DFT results

- amorphous InGaZnO₄ cooled from the melt at 3 K/ps, Ga atom (bonded to 4 O; 3.81 Å from the defect) at an O vacancy holding one H (charge -1; as H on metal; the missing O was bonded to 1 Ga and 2 Zn; nearest metals Ga at 1.8 Å, Zn at 2.0 Å, Zn at 2.7 Å, Ga at 3.0 Å and Ga at 3.3 Å): HSE06 on r²SCAN geometries (remark: such values missed their lab check; a learned potential made the glass; metals trap two of the electrons, and in HSE06 such forms are almost never as stable as charge +1; includes a lasting rearrangement of the glass) nuclear quadrupole coupling constant C_Q of ⁷¹Ga 20.1 MHz
- a-InGaZnO (In:Ga:Zn = 1:2:1), Ga atom (bonded to 5 O; to 4 O without the defect; 2.43 Å from the defect) at interstitial H (charge -1; as a hydroxyl; nearest metals Ga at 2.4 Å, In at 2.5 Å, Ga at 3.0 Å, In at 3.3 Å and Ga at 3.3 Å): LAK on r²SCAN geometries (remark: such values missed their lab check; a learned potential made the glass; metals trap two of the electrons, and in HSE06 such forms are almost never as stable as charge +1; includes a lasting rearrangement of the glass) nuclear quadrupole coupling constant C_Q of ⁷¹Ga -9.3 MHz
- amorphous Ga2O3, Ga atom (bonded to 5 O; 2.83 Å from the defect) at interstitial H (charge -1; as H on metal; nearest metals Ga at 1.6 Å, Ga at 2.5 Å, Ga at 2.6 Å, Ga at 2.8 Å and Ga at 3.7 Å): r2SCAN meta-GGA (remark: such values missed their lab check; a learned potential made the glass; usually not the lowest form at this charge; includes a lasting rearrangement of the glass; the sign means little, as η is near 1) nuclear quadrupole coupling constant C_Q of ⁷¹Ga 19.6 MHz, electric field gradient asymmetry parameter 0.98
- non-crystalline In-Ga oxide of metal composition In:Ga = 1:5, Ga atom (neighbours O at 1.89, 1.92, 2.04 and 2.05 Å; H at 1.62 Å; nearest metal Ga at 3.09 Å; 1.62 Å from the defect) at an O vacancy holding one H (charge +1; as H on metal; the missing O was bonded to 1 In and 2 Ga; nearest metals Ga at 1.8 Å, In at 2.2 Å, Ga at 2.3 Å, Ga at 3.4 Å and Ga at 3.7 Å): r2SCAN meta-GGA (remark: such values missed their lab check; a learned potential made the glass) nuclear quadrupole coupling constant C_Q of ⁷¹Ga 16.9 MHz, electric field gradient asymmetry parameter 0.75
- amorphous In-Ga-Zn oxide (In:Ga:Zn = 1:3:2), Ga atom (bonded to 5 O; 3.63 Å from the defect) at an O vacancy holding one H (charge -1; as H on metal; the missing O was bonded to 1 In, 1 Ga and 1 Zn; nearest metals Zn at 1.5 Å, Ga at 1.6 Å, In at 2.4 Å, Ga at 3.1 Å and Zn at 3.3 Å): LAK on r²SCAN geometries (remark: such values missed their lab check; a learned potential made the glass; the structure isn't a minimum in HSE06; metals trap two of the electrons, and in HSE06 such forms are almost never as stable as charge +1) nuclear quadrupole coupling constant C_Q of ⁷¹Ga -23.4 MHz
- non-crystalline In-Ga oxide of metal composition In:Ga = 1:2, Ga atom (neighbours O at 1.86, 1.86, 1.87 and 1.98 Å; H at 1.81 Å; nearest metal In at 2.97 Å; 1.81 Å from the defect) at interstitial H (charge -1; as H on metal; nearest metals Ga at 1.8 Å, In at 1.9 Å, In at 2.7 Å, Ga at 2.9 Å and Ga at 3.4 Å): LAK on r²SCAN geometries (remark: such values missed their lab check; a learned potential made the glass; usually not the lowest form at this charge) nuclear quadrupole coupling constant C_Q of ⁷¹Ga -10.1 MHz, electric field gradient asymmetry parameter 0.80
- amorphous Ga-Zn oxide (Ga:Zn = 5:1), Ga atom (with a share of the trapped electrons; neighbours O at 1.86, 1.88 and 1.98 Å; nearest metal Ga at 2.38 Å; 1.7 Å from the defect) at an O vacancy holding one H (charge -1; as H on metal; the missing O was bonded to 2 Ga and 2 Zn; nearest metals Ga at 1.4 Å, Ga at 1.7 Å, Ga at 2.1 Å, Ga at 3.0 Å and Ga at 3.6 Å): HSE06 on r²SCAN geometries (remark: such values missed their lab check; a learned potential made the glass; metals trap two of the electrons, and in HSE06 such forms are almost never as stable as charge +1) nuclear quadrupole coupling constant C_Q of ⁷¹Ga -29.7 MHz, electric field gradient asymmetry parameter 0.72
- amorphous In-Ga-Zn oxide (In:Ga:Zn = 1:4:1), Ga atom (bonded to 4 O; 3.14 Å from the defect) at an O vacancy (charge +2; the missing O was bonded to 2 In and 1 Ga; nearest metals Ga at 2.2 Å, In at 2.5 Å, In at 2.6 Å, Ga at 3.1 Å and In at 3.4 Å): HSE06 on r²SCAN geometries (remark: such values missed their lab check; a learned potential made the glass) nuclear quadrupole coupling constant C_Q of ⁷¹Ga 29.6 MHz
- a-InGaZnO (In:Ga:Zn = 1:3:6), Ga atom (with a share of the trapped electrons; neighbours O at 1.84, 1.87 and 1.93 Å; nearest metal Ga at 2.37 Å; 5.21 Å from the defect) at an O vacancy holding one H (charge -1; as H on metal; the missing O was bonded to 1 Ga and 3 Zn; nearest metals Ga at 1.8 Å, Zn at 1.9 Å, Zn at 2.2 Å, Zn at 2.6 Å and Zn at 3.3 Å): HSE06 on r²SCAN geometries (remark: such values missed their lab check; a learned potential made the glass; metals trap two of the electrons, and in HSE06 such forms are almost never as stable as charge +1; the sign means little, as η is near 1) nuclear quadrupole coupling constant C_Q of ⁷¹Ga 18.1 MHz, electric field gradient asymmetry parameter 0.95
- amorphous In-Ga oxide (In:Ga = 1:1), Ga atom (bonded to 5 O at 1.84 to 2.06 Å), defect-free, quenched sample 2: LAK on r²SCAN geometries (remark: such values missed their lab check; a learned potential made the glass) nuclear quadrupole coupling constant C_Q of ⁷¹Ga 24.5 MHz
- a-InGaZnO (In:Ga:Zn = 2:1:1), Ga atom (bonded to 4 O; to 5 O without the defect; 2.36 Å from the defect) at an O vacancy holding one H (charge +1; as H on metal; the missing O was bonded to 2 Ga and 1 Zn; nearest metals Ga at 1.9 Å, Zn at 1.9 Å, Ga at 2.4 Å, Ga at 2.4 Å and Ga at 3.4 Å): LAK on r²SCAN geometries (remark: such values missed their lab check; a learned potential made the glass) nuclear quadrupole coupling constant C_Q of ⁷¹Ga 23.8 MHz
- a-InGaZnO (In:Ga:Zn = 3:1:2), Ga atom (bonded to 4 O; 3.91 Å from the defect) at interstitial H (charge +1; as a hydroxyl; nearest metals Zn at 2.3 Å, Zn at 2.4 Å, In at 2.6 Å, In at 2.6 Å and In at 2.8 Å): LAK on r²SCAN geometries (remark: such values missed their lab check; a learned potential made the glass) nuclear quadrupole coupling constant C_Q of ⁷¹Ga -19.2 MHz